DFT results

Q: What does r2SCAN ΔSCF on HSE06 geometries give for an In atom (bonded to 4 O at 2.02 to 2.34 Å and 1 N at 2.17 Å; bonded to the added N; 2.2 Å into the amorphous In2O3 from the interface) at an O vacancy with 2 N in place of 2 O beside it (charge +3; spin moment 1 μB; 1.0 Å into the amorphous In2O3 from the interface) in a stack of amorphous HfO2 on amorphous In2O3 (remark: atoms' shifts narrowly missed their lab check; one small model of the interface; the mean of any spin-split line; includes a wider rearrangement of the stack; an unsure alignment; atoms move off their sites; the defect has rebonded away from its first site)?
A: The In 3d chemical shift from the average binding energy in the bulk-like region of the amorphous In2O3 in the absence of the defect is 0.13 eV.

Q: What does r2SCAN ΔSCF give for an In atom (with a share of the trapped electrons; neighbours O at 2.18, 2.20, 2.23 and 2.27 Å; nearest metal Ga at 2.64 Å; 2.55 Å from the defect) at interstitial H (charge -1; as a hydroxyl; nearest metals In at 2.6 Å, In at 2.8 Å, In at 2.8 Å, In at 2.8 Å and Ga at 2.8 Å) in amorphous In-Ga oxide (In:Ga = 2:1) (remark: not checked against measurements; a learned potential made the glass; metals trap two of the electrons, and in HSE06 such forms are almost never as stable as charge +1; includes a lasting rearrangement of the glass; without the cell's charged background, about 0.2 eV higher per unit of positive charge)?
A: The ΔBE(In 3d) relative to the In mean in the defect-free film is 0.11 eV.

Q: What does LAK ΔSCF on r2SCAN geometries give for an In atom (with a share of the trapped electrons; neighbours O at 2.15, 2.18 and 2.33 Å; nearest metal In at 3.02 Å; 4.11 Å from the defect) at an O vacancy holding one H (charge -1; as H on metal; the missing O was bonded to 1 In, 1 Ga and 2 Zn; nearest metals Ga at 1.8 Å, Zn at 2.1 Å, In at 2.4 Å, Zn at 2.7 Å and Ga at 3.2 Å) in amorphous In-Ga-Zn oxide (In:Ga:Zn = 3:2:1) (remark: not checked against measurements; a learned potential made the glass; it may ionize in a larger cell; metals trap two of the electrons, and in HSE06 such forms are almost never as stable as charge +1; without the cell's charged background, about 0.2 eV higher per unit of positive charge)?
A: The ΔBE(In 3d) relative to the In mean in the defect-free film is -0.74 eV.

Q: What does LAK ΔSCF on r2SCAN geometries give for an In atom (neighbours O at 2.02, 2.13, 2.14, 2.16, 2.19 and 2.50 Å; nearest metal Ga at 3.13 Å) in amorphous oxide of In and Ga in the atomic ratio 1:2 (defect-free quenched configuration #7) (remark: not checked against measurements; a learned potential made the glass)?
A: The ΔBE(In 3d) relative to the In mean in the defect-free film is -0.41 eV.

Q: What does PBEsol ΔSCF on HSE06 geometries give for an In atom (bonded to 2 O at 2.15 to 2.21 Å and 2 As at 2.58 to 2.61 Å; 3.1 Å from the defect's centre; 0.6 Å into the In0.5Ga0.5As from the interface) at an O vacancy (charge +2; at the interface) in a stack of Al2O3/cation-terminated In0.5Ga0.5As(001) (remark: atoms' shifts narrowly missed their lab check; one small model of the interface; the alloy is an ordered stand-in)?
A: The In 3d core-level shift relative to the same atom in the defect-free structure is 0.60 eV, the initial-state term of ΔE_B(In 3d) relative to the same atom in the defect-free model is 0.67 eV and the final-state contribution to the In 3d core-level shift relative to the same atom without the defect is -0.07 eV.

Task: estimate the HSE06 ΔSCF on r2SCAN geometries result for an In atom (with a share of the trapped electrons; neighbours O at 2.04, 2.29, 2.41 and 2.55 Å; nearest metal In at 2.98 Å; 2.51 Å from the defect) at interstitial H (charge -1; as a hydroxyl; nearest metals In at 2.5 Å, In at 2.6 Å, In at 2.7 Å, In at 2.7 Å and In at 3.0 Å) in amorphous indium gallium zinc oxide with an atomic ratio of In:Ga:Zn = 10:1:1 (remark: not checked against measurements; a learned potential made the glass; it may ionize in a larger cell; metals trap two of the electrons, and in HSE06 such forms are almost never as stable as charge +1; includes a lasting rearrangement of the glass; without the cell's charged background, about 0.2 eV higher per unit of positive charge).
Answer: ΔBE(In 3d) relative to the In mean in the defect-free film -0.21 eV

Task: estimate the LAK ΔSCF on r2SCAN geometries result for an In atom (with a share of the trapped electrons; neighbours O at 2.09, 2.15, 2.19 and 2.45 Å; nearest metal Zn at 2.65 Å; 1.82 Å from the defect) at an O vacancy holding one H (charge -1; as H on metal; the missing O was bonded to 2 In, 1 Ga and 1 Zn; nearest metals In at 1.8 Å, Zn at 1.9 Å, Ga at 2.3 Å, In at 2.6 Å and Zn at 3.0 Å) in amorphous InGaZnO4 (remark: not checked against measurements; a learned potential made the glass; it may ionize in a larger cell; metals trap two of the electrons, and in HSE06 such forms are almost never as stable as charge +1; without the cell's charged background, about 0.2 eV higher per unit of positive charge).
Answer: ΔBE(In 3d) relative to the In mean in the defect-free film -1.22 eV

Q: What does HSE06 ΔSCF on r2SCAN geometries give for an In atom (neighbours O at 2.09, 2.13, 2.20, 2.25, 2.27 and 2.32 Å; nearest metal Zn at 2.95 Å) in amorphous oxide of In and Zn in the atomic ratio 1:2 (defect-free quenched configuration #5) (remark: not checked against measurements; a learned potential made the glass)?
A: The ΔBE(In 3d) relative to the In mean in the defect-free film is -0.20 eV.

Q: What does HSE06 ΔSCF on r2SCAN geometries give for antisite P on the In sublattice neighboring a substitutional Be impurity at the In site (PIn–BeIn) in zinc-blende indium phosphide (charge +1, atom: In with 4 P at 2.54 to 2.68 Å, 4.2 Å from the defect) (remark: such values missed their lab check, which had only other elements; one k-point can split like atoms by about 0.3 eV)?
A: The In 3d binding energy shift with respect to the pristine bulk is 0.42 eV.

Task: estimate the PBEsol ΔSCF on HSE06 geometries result for an In atom (bonded to 6 O at 2.12 to 2.25 Å; 4.1 Å from the defect's centre; 4.1 Å into the amorphous InGaZn4O7 from the interface) at a Zn vacancy with added H (charge -1; 1.4 Å into the amorphous InGaZn4O7 from the interface) in a stack of amorphous HfO2 film on amorphous InGaZn4O7 (remark: atoms' shifts narrowly missed their lab check; one small model of the interface; includes a wider rearrangement of the stack; the passivant doesn't stay bonded at the defect).
Answer: In 3d chemical shift from the average binding energy in the bulk-like region of the amorphous InGaZn4O7 in the absence of the defect -0.45 eV, initial-state part of ΔE_B(In 3d) w.r.t. the mean E_B of interior sites in amorphous InGaZn4O7 with the defect absent -0.52 eV and final-state term in ΔE_B(In 3d), taking the interior mean of the defect-free amorphous InGaZn4O7 as zero 0.07 eV

Task: estimate the HSE06 ΔSCF on r2SCAN geometries result for an In atom (neighbours O at 2.08, 2.16, 2.20 and 2.29 Å; H at 1.79 Å; nearest metal In at 3.01 Å; 1.79 Å from the defect) at an O vacancy holding two H (charge 0; as two H on metals; the missing O was bonded to 4 In; nearest metals In at 2.1 Å, In at 2.2 Å, In at 2.5 Å, In at 2.5 Å and Ga at 3.6 Å) in amorphous indium gallium zinc oxide with an atomic ratio of In:Ga:Zn = 3:1:2 (remark: not checked against measurements; a learned potential made the glass).
Answer: ΔBE(In 3d) relative to the In mean in the defect-free film 0.19 eV

Task: estimate the HSE06 ΔSCF on r2SCAN geometries result for an In atom (neighbours O at 2.03, 2.03, 2.16, 2.21 and 2.30 Å; nearest metal In at 3.11 Å; 2.54 Å from the defect) at interstitial H (charge +1; as a hydroxyl; nearest metals In at 2.5 Å, In at 2.6 Å, In at 2.7 Å, In at 2.8 Å and Zn at 2.9 Å) in amorphous oxide of In and Zn in the atomic ratio 5:1 (remark: not checked against measurements; a learned potential made the glass; without the cell's charged background, about 0.2 eV higher per unit of positive charge).
Answer: ΔBE(In 3d) relative to the In mean in the defect-free film 0.40 eV

Q: What does r2SCAN ΔSCF give for an In atom (with a share of the trapped electrons; neighbours O at 2.14, 2.15, 2.18 and 2.32 Å; nearest metal Ga at 2.59 Å; 2.27 Å from the defect) at an O vacancy holding one H (charge -1; as H on metal; the missing O was bonded to 2 In, 1 Ga and 1 Zn; nearest metals Zn at 2.0 Å, Ga at 2.1 Å, In at 2.3 Å, In at 2.5 Å and In at 3.2 Å) in amorphous In-Ga-Zn oxide (In:Ga:Zn = 3:1:1) (remark: not checked against measurements; a learned potential made the glass; it may ionize in a larger cell; metals trap two of the electrons, and in HSE06 such forms are almost never as stable as charge +1; without the cell's charged background, about 0.2 eV higher per unit of positive charge)?
A: The ΔBE(In 3d) relative to the In mean in the defect-free film is -0.57 eV.

Task: estimate the HSE06 ΔSCF on r2SCAN geometries result for an In atom (with a share of the trapped electrons; neighbours O at 2.17, 2.20, 2.25 and 2.36 Å; nearest metal Ga at 2.66 Å; 4.73 Å from the defect) at an O vacancy holding one H (charge -1; as H on metal; the missing O was bonded to 1 In, 1 Ga and 1 Zn; nearest metals Zn at 1.5 Å, In at 2.1 Å, Ga at 2.5 Å, Zn at 3.3 Å and Zn at 3.4 Å) in amorphous In-Ga-Zn oxide (In:Ga:Zn = 5:1:3) (remark: not checked against measurements; a learned potential made the glass; it may ionize in a larger cell; metals trap two of the electrons, and in HSE06 such forms are almost never as stable as charge +1; without the cell's charged background, about 0.2 eV higher per unit of positive charge).
Answer: ΔBE(In 3d) relative to the In mean in the defect-free film -0.39 eV

Q: What does HSE06 ΔSCF on r2SCAN geometries give for an In atom (with a share of the trapped electrons; neighbours O at 2.23, 2.25, 2.32 and 2.40 Å; nearest metal Zn at 2.98 Å; 1.75 Å from the defect) at an O vacancy holding one H (charge -1; as H on metal; the missing O was bonded to 2 In and 2 Zn; nearest metals Zn at 1.5 Å, In at 1.7 Å, Zn at 2.1 Å, In at 2.5 Å and In at 3.5 Å) in amorphous In-Ga-Zn oxide (In:Ga:Zn = 2:1:3) (remark: not checked against measurements; a learned potential made the glass; it may ionize in a larger cell; metals trap two of the electrons, and in HSE06 such forms are almost never as stable as charge +1; without the cell's charged background, about 0.2 eV higher per unit of positive charge)?
A: The ΔBE(In 3d) relative to the In mean in the defect-free film is -0.57 eV.

Task: estimate the LAK ΔSCF on r2SCAN geometries result for an In atom (neighbours O at 2.08, 2.11, 2.27, 2.28, 2.28 and 2.39 Å; nearest metal Zn at 3.12 Å; 3.11 Å from the defect) at interstitial H (charge +1; as a hydroxyl; nearest metals Zn at 2.5 Å, In at 2.6 Å, In at 2.6 Å, In at 2.7 Å and In at 3.1 Å) in amorphous In-Zn oxide (In:Zn = 1:1) (remark: not checked against measurements; a learned potential made the glass; includes a lasting rearrangement of the glass; without the cell's charged background, about 0.2 eV higher per unit of positive charge).
Answer: ΔBE(In 3d) relative to the In mean in the defect-free film 0.32 eV